Relaxed structures from a DFT study of these cases:
- an O vacancy with added H near the interface of amorphous HfO2 on amorphous InGaZnO4
- an O vacancy near the interface of amorphous HfO2 on amorphous InGaZnO4

They can include metastable forms and reference structures, such as a clean host or a free molecule. Learned potentials proposed many of the starting structures, and made any amorphous part.

A periodic cell (Ga20Hf40In20O159Zn20, charge +2), relaxed in r2SCAN:
259
Lattice="11 0 0 0 11 0 0 0 26.3517" pbc="T T T"
O 5.969 8.473 0.072
In 1.553 9.537 0.15
O 5.272 0.139 0.486
O 4.301 5.831 0.464
O 3.28 8.404 0.652
Ga 0.794 4.292 0.774
O 10.252 5.537 0.777
Zn 5.222 2.08 1.041
In 9.002 2.491 1.075
O 0.116 8.049 1.082
O 7.68 9.825 1.458
Zn 6.972 7.652 1.587
O 7.152 5.515 1.728
In 4.738 9.632 1.792
O 1.785 5.492 1.916
In 9.714 9.646 1.881
O 0.758 10.368 1.946
In 1.912 1.129 2.041
Zn 7.232 0.56 2.138
O 6.857 2.513 2.11
O 0.944 3.003 2.185
O 3.75 2.211 2.309
Ga 8.965 5.634 2.286
In 3.608 6.651 2.302
O 8.765 7.547 2.325
Ga 0.658 6.896 2.435
O 9.187 0.977 2.732
O 9.226 3.812 2.783
O 5.334 7.845 2.77
Zn 2.89 3.829 2.924
Zn 6.207 4.197 2.883
O 3.221 10.518 2.929
O 1.98 7.9 3.158
O 4.519 4.897 3.44
O 5.87 10.936 3.442
O 10.477 6.061 3.616
Ga 1.628 9.676 3.626
Zn 4.246 0.979 3.819
In 0.113 3.999 3.902
Zn 8.266 2.476 4.025
O 10.314 9.362 3.953
O 1.236 0.684 4.175
O 7.703 6.037 4.538
In 10.206 0.413 4.648
In 9.139 7.676 4.555
O 2.008 4.136 4.651
In 5.819 7.228 4.733
O 3.709 6.86 4.914
Ga 6.84 10.428 4.899
O 6.751 3.304 4.978
O 7.296 8.701 4.999
O 10.17 2.71 5.232
O 8.185 0.704 5.312
O 3.733 1.797 5.47
O 2.073 9.465 5.478
In 3.705 4.841 5.573
Ga 7.282 4.835 5.872
Zn 5.431 2.196 6.127
Ga 3.019 8.025 6.122
In 2.034 0.65 6.163
O 5.665 5.634 6.304
O 5.967 0.112 6.384
O 9.928 7.554 6.507
O 10.971 10.771 6.544
O 4.772 8.472 6.738
Zn 0.417 8.82 6.803
Ga 10.625 3.079 6.994
Ga 7.745 0.986 7.157
O 0.088 4.795 7.432
O 8.355 4.882 7.379
O 1.851 7.434 7.398
Ga 4.883 10.134 7.516
O 3.33 4.518 7.602
Ga 9.763 6.114 7.593
O 0.999 1.954 7.652
O 6.482 2.282 7.729
Zn 5.569 6.962 7.744
O 9.204 2.173 7.817
O 3.157 10.733 7.759
Zn 1.771 5.613 8.08
O 8.474 10.607 8.128
In 10.419 0.407 8.494
O 7.234 7.235 8.687
O 0.615 9.539 8.853
In 7.81 3.481 8.954
O 5.767 10.397 9.09
Zn 2.022 2.276 9.211
Ga 4.21 4.52 9.299
O 4.562 6.424 9.297
O 10.286 6.664 9.337
In 7.596 9.155 9.259
Ga 2.395 9.977 9.295
Zn 5.514 1.389 9.473
O 3.943 2.658 9.571
O 3.674 8.878 10.016
O 6.119 4.441 10.086
O 2.445 5.377 10.14
Ga 10.92 8.318 10.066
O 2.16 0.447 10.327
O 7.203 1.936 10.293
O 10.115 0.932 10.471
O 9.085 3.935 10.575
In 6.373 6.567 10.569
Ga 3.202 7.116 10.575
O 9.304 9.021 10.613
Ga 9.683 5.659 10.776
O 1.353 2.749 10.995
O 1.422 7.894 11.065
O 6.543 8.745 11.099
Ga 4.978 9.825 11.08
In 8.311 0.599 11.369
O 5.091 0.655 11.351
Zn 0.666 0.547 11.608
In 3.404 1.809 11.589
O 8.226 6.377 11.62
Zn 6.763 3.279 11.742
Ga 1.757 4.402 11.671
O 0.033 5.179 11.925
O 4.604 6.691 11.928
O 3.538 3.874 12.175
In 9.916 3.172 12.409
In 8.605 8.393 12.538
O 0.286 9.909 12.614
O 4.297 9.362 12.758
O 7.933 2.111 12.916
Ga 4.539 5.156 12.914
Ga 1.078 8.276 12.935
O 8.134 10.459 13.058
O 10.773 1.508 13.243
O 2.636 0.98 13.335
O 6.237 4.438 13.259
O 2.055 6.62 13.386
O 10.419 7.439 13.366
Zn 5.558 8.194 13.491
O 1.203 3.865 13.613
Zn 7.82 5.717 13.69
O 7.252 7.537 13.815
O 9.421 4.525 14.008
Zn 10.205 10.674 13.96
Hf 0.245 5.687 14.112
Zn 3.336 10.295 14.061
Hf 1.421 2.079 14.474
Hf 7.418 0.94 14.63
O 1.941 8.797 14.665
O 4.287 5.413 14.762
O 5.644 2.227 15.162
Hf 3.058 7.069 15.189
O 4.785 8.137 15.347
O 8.918 10.84 15.45
Hf 5.685 4.177 15.491
O 0.603 0.266 15.581
O 7.368 5.191 15.735
O 6.028 10.785 15.659
O 8.407 2.326 15.764
O 1.659 5.662 15.768
O 2.887 2.566 15.871
O 0.073 2.76 15.933
O 10.21 5.98 15.918
O 3.292 10.698 15.975
Hf 9.304 4.192 16.213
Hf 4.503 1.154 16.535
Hf 9.955 1.141 16.617
O 7.639 7.836 16.635
Hf 1.442 9.688 16.563
Hf 5.98 9.025 16.782
O 10.888 8.299 17.003
O 2.52 7.786 17.087
Hf 0.643 6.397 17.399
Hf 1.771 3.285 17.501
O 5.547 4.379 17.51
O 10.916 4.276 17.666
Hf 7.005 6.176 17.662
Hf 9.067 8.774 17.938
O 10.148 10.611 17.929
O 5.939 1.374 18.048
O 8.422 4.669 17.985
O 5.333 7.365 17.962
O 7.421 9.943 18.16
O 3.501 2.141 18.253
O 4.83 9.879 18.35
O 2.153 10.197 18.315
O 9.352 2.036 18.368
O 2.151 5.106 18.446
O 1.037 1.831 18.607
Hf 3.489 8.311 18.915
O 8.15 7.18 18.996
Hf 5.339 3.035 19.171
O 10.674 6.094 19.236
Hf 9.833 3.874 19.384
O 1.529 7.818 19.511
Hf 2.564 0.75 19.613
Hf 6.181 10.898 19.572
Hf 9.79 0.544 19.729
O 9.931 8.862 19.833
O 7.042 3.137 20.112
Hf 1.548 5.848 20.301
O 3.734 6.799 20.27
O 4.745 1.265 20.364
O 3.11 9.771 20.547
O 8.034 0.032 20.588
O 0.624 0.124 20.563
O 0.577 4.06 20.617
Hf 9.336 6.932 20.642
O 4.346 3.918 20.734
O 8.868 4.974 20.763
O 9.804 2.251 20.862
Hf 0.788 9.094 20.974
O 2.368 1.98 21.291
O 5.918 9.717 21.306
O 0.145 7.077 21.659
Hf 0.516 2.389 21.902
Hf 7.572 3.839 21.931
Hf 4.355 5.686 21.882
O 8.02 7.756 21.914
O 6.348 5.456 22.017
O 2.273 5.724 22.173
Hf 4.163 2.328 22.294
O 10.083 9.562 22.333
Hf 7.868 9.746 22.284
Hf 4.092 9.357 22.357
O 2.055 8.661 22.547
O 4.151 0.28 22.831
O 6.159 2.586 22.849
O 4.847 7.473 22.997
O 4.029 4.207 23.296
O 8.459 5.284 23.297
O 0.522 0.869 23.372
O 8.696 2.782 23.405
Hf 7.07 6.789 23.542
Hf 1.349 6.965 23.489
O 0.406 3.418 23.613
O 8.477 10.986 23.84
O 7.024 8.839 23.962
O 3.104 2.006 24.188
Hf 10.356 10.348 24.21
O 6.112 0.371 24.53
Hf 9.699 4.227 24.487
O 10.828 6.019 24.498
Hf 7.172 2.095 24.633
O 3.828 9.403 24.556
O 2.827 6.39 24.719
O 5.686 5.875 24.816
O 0.524 8.548 24.796
Hf 4.147 0.358 24.952
Hf 1.198 1.902 25.056
Hf 3.916 4.429 25.284
O 8.184 6.698 25.411
Hf 4.398 7.533 25.393
O 5.373 2.97 25.655
O 9.232 9.258 25.747
Hf 7.276 10.052 25.704
O 0.149 0.292 25.815
O 8.101 3.696 25.772
Hf 10.018 7.301 25.856
O 2.167 3.692 26.006
O 10.648 3.028 26.103
Zn 6.938 5.237 26.195
O 2.55 0.587 26.312
O 7.974 1.035 26.251

A periodic cell (Ga20HHf40In20O159Zn20, charge +3), relaxed in r2SCAN:
260
Lattice="11 0 0 0 11 0 0 0 26.3517" pbc="T T T"
O 5.975 8.471 0.064
In 1.547 9.53 0.17
O 5.255 0.136 0.495
O 4.276 5.832 0.453
O 3.281 8.406 0.669
Ga 0.794 4.297 0.778
O 10.243 5.533 0.771
Zn 5.224 2.09 1.044
In 9.001 2.489 1.086
O 0.121 8.046 1.083
O 7.67 9.836 1.463
Zn 6.969 7.646 1.589
O 7.145 5.511 1.727
In 4.742 9.636 1.825
O 1.782 5.496 1.914
In 9.705 9.652 1.893
O 0.747 10.37 1.947
In 1.899 1.129 2.057
O 6.857 2.51 2.102
Zn 7.236 0.567 2.169
O 0.94 3.006 2.182
O 3.744 2.205 2.302
Ga 8.959 5.634 2.289
In 3.609 6.637 2.33
O 8.769 7.55 2.306
Ga 0.658 6.899 2.442
O 9.191 0.971 2.736
O 9.224 3.811 2.786
O 5.337 7.839 2.769
Zn 2.891 3.818 2.928
Zn 6.221 4.188 2.906
O 3.211 10.519 2.936
O 1.98 7.903 3.162
O 4.519 4.885 3.436
O 5.862 10.932 3.449
O 10.471 6.062 3.612
Ga 1.619 9.675 3.636
Zn 4.239 0.983 3.823
In 0.113 4.003 3.906
O 10.322 9.357 3.956
Zn 8.289 2.483 4.054
O 1.231 0.684 4.181
O 7.705 6.038 4.53
O 2.007 4.141 4.648
In 9.144 7.673 4.559
In 10.205 0.406 4.661
In 5.823 7.234 4.741
O 3.711 6.856 4.902
Ga 6.838 10.429 4.907
O 6.751 3.311 4.968
O 7.303 8.704 4.99
O 10.166 2.711 5.232
O 8.184 0.705 5.314
O 3.73 1.807 5.469
O 2.074 9.464 5.482
In 3.709 4.836 5.572
Ga 7.286 4.839 5.87
Zn 5.428 2.197 6.131
Ga 3.021 8.02 6.115
In 2.036 0.65 6.169
O 5.667 5.637 6.299
O 5.966 0.112 6.388
O 9.93 7.553 6.51
O 10.974 10.768 6.55
O 4.778 8.467 6.726
Zn 0.422 8.816 6.81
Ga 10.625 3.077 6.998
Ga 7.746 0.985 7.163
O 0.091 4.793 7.429
O 8.359 4.88 7.375
O 1.859 7.429 7.395
Ga 4.885 10.127 7.517
O 3.335 4.511 7.599
Ga 9.766 6.112 7.592
O 1 1.952 7.654
O 6.483 2.284 7.726
Zn 5.569 6.959 7.744
O 9.206 2.17 7.819
O 3.162 10.732 7.76
Zn 1.776 5.606 8.073
O 8.477 10.605 8.131
In 10.421 0.406 8.5
O 7.237 7.229 8.684
In 7.812 3.48 8.949
O 0.619 9.535 8.855
O 5.769 10.389 9.091
Zn 2.023 2.269 9.214
Ga 4.213 4.512 9.296
O 4.567 6.416 9.294
O 10.289 6.661 9.337
In 7.603 9.148 9.255
Ga 2.399 9.973 9.293
Zn 5.516 1.383 9.471
O 3.945 2.651 9.572
O 3.678 8.871 10.008
O 6.122 4.435 10.088
O 2.45 5.37 10.137
Ga 10.926 8.312 10.066
O 2.164 0.44 10.33
O 7.207 1.93 10.285
O 10.116 0.932 10.479
O 9.085 3.933 10.573
In 6.378 6.562 10.563
Ga 3.206 7.111 10.567
O 9.311 9.02 10.614
Ga 9.69 5.655 10.774
O 1.349 2.738 11
O 1.427 7.884 11.068
O 6.553 8.74 11.099
Ga 4.984 9.818 11.071
O 5.099 0.647 11.353
In 8.306 0.591 11.363
Zn 0.667 0.533 11.607
In 3.41 1.799 11.586
O 8.231 6.371 11.62
Zn 6.769 3.275 11.731
Ga 1.762 4.393 11.662
O 0.039 5.169 11.925
O 4.608 6.688 11.924
O 3.542 3.864 12.173
In 9.922 3.161 12.392
In 8.605 8.389 12.532
O 0.3 9.905 12.629
O 4.298 9.347 12.747
O 7.93 2.108 12.913
Ga 4.538 5.152 12.902
Ga 1.08 8.265 12.932
O 8.147 10.458 13.063
O 2.637 0.973 13.333
O 10.766 1.5 13.25
O 6.244 4.438 13.254
O 2.061 6.609 13.399
O 10.423 7.426 13.359
Zn 5.56 8.182 13.481
O 1.212 3.858 13.614
Zn 7.843 5.722 13.671
O 7.256 7.535 13.815
O 9.432 4.515 14.004
Zn 3.326 10.28 14.035
Zn 10.192 10.664 13.956
Hf 0.255 5.676 14.104
Hf 1.412 2.069 14.46
Hf 7.422 0.936 14.622
O 1.943 8.78 14.671
O 4.295 5.402 14.757
O 5.643 2.218 15.137
Hf 3.066 7.052 15.195
O 4.788 8.125 15.347
Hf 5.719 4.173 15.438
O 8.916 10.839 15.461
O 0.597 0.262 15.592
O 6.022 10.781 15.649
O 7.39 5.201 15.724
O 8.405 2.331 15.766
O 1.677 5.634 15.792
O 2.885 2.542 15.861
O 0.078 2.763 15.939
O 10.224 5.987 15.911
O 3.295 10.683 15.955
Hf 9.31 4.198 16.203
Hf 4.489 1.146 16.492
Hf 1.447 9.683 16.547
Hf 9.952 1.145 16.618
O 7.638 7.847 16.63
Hf 5.974 9.025 16.773
O 10.888 8.309 17.008
O 2.519 7.776 17.098
Hf 0.643 6.406 17.39
Hf 1.774 3.305 17.473
O 5.573 4.366 17.473
Hf 7.011 6.18 17.647
O 10.928 4.296 17.662
Hf 9.062 8.788 17.936
O 10.127 10.629 17.949
O 5.969 1.357 18.009
O 8.428 4.675 17.982
O 5.331 7.362 17.966
O 3.523 2.156 18.245
O 7.406 9.938 18.174
O 4.818 9.88 18.349
O 2.154 10.216 18.302
O 9.358 2.057 18.378
O 2.164 5.099 18.494
O 1.057 1.862 18.601
Hf 3.493 8.319 18.916
O 8.152 7.188 18.986
Hf 5.424 2.979 19.051
O 10.671 6.11 19.236
Hf 9.853 3.894 19.382
O 1.53 7.851 19.523
Hf 2.563 0.758 19.59
Hf 6.168 10.864 19.594
Hf 9.771 0.566 19.74
O 9.925 8.875 19.84
O 7.002 3.174 20.132
Hf 1.515 5.897 20.311
O 3.75 6.854 20.333
O 4.773 1.277 20.359
H 3.308 3.772 20.359
O 3.101 9.807 20.548
O 8.019 0.045 20.6
O 0.623 0.166 20.571
O 4.227 3.951 20.616
O 0.591 4.073 20.625
Hf 9.319 6.945 20.638
O 8.861 4.983 20.754
O 9.801 2.276 20.873
Hf 0.771 9.124 20.978
O 2.407 2.047 21.267
O 5.906 9.711 21.315
O 0.131 7.094 21.663
Hf 0.526 2.387 21.899
Hf 7.583 3.853 21.943
O 8.002 7.755 21.914
O 6.297 5.426 22.014
Hf 4.333 5.821 21.999
O 2.251 5.718 22.168
O 10.076 9.579 22.335
Hf 7.875 9.751 22.297
Hf 4.184 2.263 22.353
Hf 4.066 9.368 22.354
O 2.049 8.662 22.539
O 6.162 2.58 22.834
O 4.138 0.272 22.85
O 4.864 7.517 23.015
O 4.028 4.188 23.252
O 8.459 5.292 23.287
O 0.557 0.862 23.371
O 8.69 2.791 23.414
Hf 1.325 6.975 23.494
O 0.399 3.41 23.61
Hf 7.087 6.793 23.564
O 8.48 10.996 23.847
O 7.05 8.84 23.971
O 3.137 2.005 24.218
Hf 10.358 10.356 24.225
O 6.101 0.372 24.538
Hf 9.699 4.227 24.499
O 10.82 6.024 24.505
Hf 7.173 2.094 24.645
O 3.805 9.392 24.563
O 2.852 6.386 24.658
O 5.674 5.872 24.8
O 0.524 8.552 24.8
Hf 4.139 0.328 24.997
Hf 1.193 1.906 25.064
Hf 3.912 4.418 25.261
O 8.176 6.69 25.412
Hf 4.388 7.533 25.441
O 5.388 2.995 25.659
Hf 7.28 10.059 25.715
O 0.123 0.319 25.818
O 8.102 3.698 25.775
O 9.233 9.26 25.755
Hf 10.008 7.301 25.873
O 2.161 3.702 25.993
O 10.646 3.033 26.101
O 7.973 1.039 26.249
Zn 6.916 5.218 26.2
O 2.529 0.577 26.317

A periodic cell (Ga20Hf40In20O159Zn20, charge +2), relaxed in HSE06:
259
Lattice="11 0 0 0 11 0 0 0 26.3517" pbc="T T T"
O 5.974 8.496 0.07
In 1.536 9.552 0.151
O 5.264 0.154 0.499
O 4.29 5.865 0.462
O 3.27 8.437 0.631
Ga 0.798 4.282 0.777
O 10.27 5.547 0.776
Zn 5.21 2.088 1.053
In 8.993 2.494 1.081
O 0.099 8.057 1.08
O 7.731 9.83 1.422
Zn 6.976 7.669 1.589
O 7.163 5.529 1.728
In 4.726 9.634 1.773
O 1.791 5.49 1.908
In 9.724 9.619 1.91
O 0.753 10.37 1.953
Zn 7.235 0.552 2.122
In 1.913 1.126 2.05
O 6.85 2.517 2.114
O 0.955 3.002 2.192
O 3.738 2.206 2.325
Ga 8.976 5.637 2.275
In 3.608 6.656 2.298
O 8.763 7.545 2.35
Ga 0.656 6.886 2.416
O 9.173 0.998 2.751
O 9.235 3.818 2.77
O 5.325 7.856 2.759
Zn 2.894 3.83 2.932
Zn 6.22 4.213 2.888
O 3.223 10.513 2.917
O 1.978 7.897 3.13
O 4.518 4.912 3.437
O 5.889 10.925 3.438
O 10.484 6.053 3.605
Ga 1.644 9.672 3.615
Zn 4.255 0.961 3.814
In 0.118 3.999 3.898
Zn 8.273 2.475 4.024
O 10.287 9.358 3.963
O 1.231 0.668 4.178
In 10.208 0.404 4.648
O 7.694 6.035 4.551
In 9.129 7.662 4.561
O 2.009 4.154 4.652
In 5.823 7.226 4.714
O 3.72 6.887 4.904
Ga 6.849 10.422 4.901
O 6.762 3.303 4.992
O 7.287 8.691 4.989
O 10.184 2.713 5.226
O 8.197 0.685 5.325
O 3.743 1.742 5.481
O 2.069 9.458 5.462
In 3.689 4.888 5.564
Ga 7.27 4.837 5.884
Zn 5.439 2.182 6.13
Ga 3.026 8.039 6.12
In 2.034 0.63 6.158
O 5.656 5.649 6.289
O 5.98 0.099 6.386
O 9.923 7.52 6.5
O 10.972 10.756 6.54
O 4.764 8.477 6.746
Zn 0.411 8.798 6.792
Ga 10.632 3.056 6.992
Ga 7.749 0.971 7.163
O 0.079 4.772 7.439
O 8.337 4.876 7.396
O 1.849 7.416 7.364
Ga 4.883 10.136 7.516
O 1.002 1.933 7.64
O 3.343 4.534 7.584
Ga 9.759 6.09 7.595
O 6.494 2.263 7.738
Zn 5.559 6.965 7.744
O 9.21 2.162 7.82
O 3.148 10.706 7.75
Zn 1.769 5.602 8.068
O 8.47 10.593 8.137
In 10.414 0.378 8.479
O 7.21 7.255 8.698
O 0.614 9.514 8.85
In 7.813 3.46 8.961
O 5.761 10.391 9.088
Zn 2.03 2.249 9.202
Ga 4.208 4.523 9.291
O 4.557 6.418 9.301
O 10.266 6.636 9.343
In 7.588 9.159 9.274
Ga 2.389 9.967 9.292
Zn 5.517 1.386 9.487
O 3.944 2.669 9.567
O 3.658 8.874 10.031
O 6.127 4.448 10.074
O 2.443 5.374 10.14
Ga 10.916 8.292 10.056
O 2.16 0.442 10.313
O 7.203 1.932 10.308
O 10.118 0.889 10.444
O 9.049 3.922 10.622
In 6.364 6.571 10.562
Ga 3.201 7.107 10.582
O 9.304 8.988 10.606
Ga 9.66 5.647 10.79
O 1.37 2.739 10.988
O 1.413 7.88 11.062
O 6.533 8.746 11.096
Ga 4.968 9.823 11.08
O 5.056 0.652 11.338
In 8.341 0.641 11.386
Zn 0.665 0.551 11.598
In 3.392 1.818 11.582
O 8.206 6.377 11.621
Zn 6.793 3.316 11.737
Ga 1.748 4.394 11.66
O 0.022 5.166 11.925
O 4.6 6.678 11.923
O 3.521 3.873 12.189
In 9.907 3.2 12.465
In 8.606 8.4 12.523
O 0.301 9.916 12.619
O 4.308 9.371 12.764
O 7.938 2.127 12.93
Ga 4.53 5.152 12.917
Ga 1.068 8.277 12.925
O 8.151 10.473 13.042
O 10.769 1.52 13.235
O 2.628 0.997 13.327
O 6.229 4.449 13.271
O 2.047 6.63 13.388
O 10.414 7.442 13.353
Zn 5.573 8.219 13.507
O 1.179 3.867 13.619
Zn 7.805 5.744 13.71
O 7.273 7.572 13.814
O 9.414 4.549 14.025
Zn 3.32 10.307 14.044
Zn 10.21 10.683 13.957
Hf 0.248 5.7 14.113
Hf 1.415 2.081 14.477
Hf 7.42 0.948 14.639
O 1.941 8.8 14.661
O 4.284 5.415 14.763
O 5.646 2.234 15.18
Hf 3.059 7.078 15.183
O 4.791 8.132 15.351
O 8.916 10.856 15.446
Hf 5.683 4.185 15.497
O 0.595 0.266 15.589
O 7.364 5.195 15.748
O 6.029 10.791 15.664
O 8.414 2.332 15.771
O 1.657 5.685 15.762
O 2.876 2.564 15.875
O 0.072 2.757 15.94
O 10.218 5.985 15.923
O 3.29 10.708 15.966
Hf 9.308 4.201 16.22
Hf 4.505 1.152 16.539
Hf 9.952 1.143 16.623
Hf 1.46 9.685 16.556
O 7.64 7.832 16.651
Hf 5.982 9.023 16.791
O 10.894 8.309 17.013
O 2.526 7.793 17.081
Hf 0.649 6.401 17.4
Hf 1.769 3.281 17.505
O 5.551 4.381 17.517
O 10.921 4.281 17.661
Hf 7.008 6.174 17.675
Hf 9.068 8.771 17.948
O 10.108 10.619 17.943
O 8.431 4.676 17.988
O 5.338 7.369 17.967
O 5.934 1.37 18.055
O 3.503 2.14 18.25
O 7.408 9.927 18.166
O 4.828 9.877 18.348
O 2.158 10.194 18.313
O 9.368 2.05 18.375
O 2.147 5.108 18.437
O 1.044 1.83 18.612
Hf 3.49 8.307 18.916
O 8.154 7.178 19.005
Hf 5.335 3.029 19.179
O 10.679 6.084 19.241
Hf 9.848 3.884 19.387
O 1.533 7.809 19.499
Hf 2.563 0.746 19.613
Hf 6.18 10.892 19.57
Hf 9.793 0.56 19.736
O 9.942 8.84 19.832
O 7.029 3.131 20.126
Hf 1.557 5.849 20.298
O 3.726 6.784 20.266
O 4.74 1.262 20.362
O 3.114 9.762 20.543
O 8.04 0.022 20.58
O 0.626 0.117 20.554
O 0.588 4.058 20.615
Hf 9.345 6.924 20.642
O 4.348 3.911 20.742
O 8.871 4.968 20.768
O 9.813 2.26 20.869
Hf 0.79 9.088 20.964
O 2.37 1.971 21.294
O 5.924 9.717 21.303
O 0.161 7.074 21.651
Hf 0.524 2.396 21.905
Hf 7.568 3.84 21.937
Hf 4.353 5.681 21.885
O 8.037 7.751 21.923
O 6.347 5.46 22.02
O 2.276 5.721 22.17
Hf 4.164 2.323 22.297
O 10.098 9.556 22.319
Hf 7.869 9.737 22.276
Hf 4.097 9.358 22.356
O 2.059 8.66 22.539
O 4.168 0.28 22.836
O 6.151 2.601 22.863
O 4.844 7.473 22.982
O 4.024 4.204 23.3
O 8.453 5.277 23.299
O 0.514 0.878 23.369
O 8.67 2.787 23.427
Hf 7.069 6.79 23.535
Hf 1.355 6.966 23.481
O 0.394 3.411 23.62
O 8.483 10.948 23.832
O 7.003 8.839 23.948
O 3.097 1.989 24.184
Hf 10.367 10.334 24.189
O 6.116 0.396 24.548
Hf 9.694 4.225 24.491
O 10.832 6.016 24.487
O 3.838 9.408 24.542
Hf 7.135 2.138 24.663
O 2.841 6.396 24.708
O 5.684 5.894 24.821
O 0.541 8.538 24.794
Hf 4.149 0.355 24.956
Hf 1.2 1.898 25.054
Hf 3.902 4.464 25.28
O 8.195 6.699 25.401
Hf 4.402 7.554 25.396
O 5.364 3.006 25.674
O 9.241 9.239 25.695
Hf 7.305 10.06 25.678
O 0.175 0.262 25.796
O 8.107 3.711 25.791
Hf 10.028 7.304 25.838
O 2.164 3.698 25.997
O 10.647 3.021 26.114
O 7.981 1.051 26.241
Zn 6.947 5.256 26.194
O 2.551 0.596 26.319
